DFT results

HLE16 gives RuBiSb(1 1 0) surface in P2_1/c, No. 14 (8.7 Å thin film) a WF of 5.04 eV.
rVV10 predicts that UO2F2 in R-3m, No. 166 has a mh* (harmonic average over directions) of 4.793 m_0.
rVV10 predicts that the point defect Co(Pu)^{×} in PuCo2Si2 in Fmmm, No. 69 (30-atom supercell) has a DOS near EF (about ±0.4 eV) of 1.260 states/eV per atom, a spin polarization ratio near the Fermi energy of 16.18 %, a cell spin magnetic moment of 4.72 Bohr magnetons and a largest atomic spin magnetic moment of 4.637 Bohr magnetons.
r²SCAN gives Fe2Co3Ni2(1 0 0) surface in C2/m, No. 12 (3.8 Å thin film) a DOS near EF (about ±0.2 eV) of 0.812 states/eV per atom, a spin polarization ratio near the Fermi energy of -62.33 % and a largest atomic spin magnetic moment of 3.222 Bohr magnetons.
LDA predicts that the point defect Te(S) (site 3 of 3) in RbTlS5 in Cm, No. 8 (1-in-20 replacement) has a calculated largest Eg near the Fermi energy of 1.367 eV and a calculated energy gap between occupied and unoccupied states of 1.367 eV.
MACE-MPA-0 (machine-learned potential) gives the (110) surface of Hf4MoPd in P4/mmm (9.4 Å film) a surface energy σ of 1.71 J m-2.
PET-OMAD-S (machine-learned potential) gives HfW2TiO8 in Imm2 a minimum optical phonon frequency ω_min at the Γ point (imaginary modes negative) of 93.54 cm⁻¹.
MACE-MPA-0 (machine-learned potential) gives H substituting for O (site 2 of 2) in ramsdellite TiO2 in Pnma (1 in 16) a substitution energy E_sub of 3.78 eV.